DFT results

Formula & System & Theory & Remark & ΔW_sep per solute atom (Rice-Wang), solute on the Ru fracture surface, negative for embrittlement [eV] \\
\hline
S solute at the coincidence interface between Ru(0001) and Ti(0001) & one solute per 1.01 nm² of interface, lattice-matched at 16:13 surface cells with a 13.9° twist, mismatch strain of 2.2% and 2.2% taken up by Ti & DFT-PBEsol & the same calculation in r2SCAN missed its lab check; an idealized interface, with no sites tried inside the Ti; the conductor would break within itself first & -1.50 \\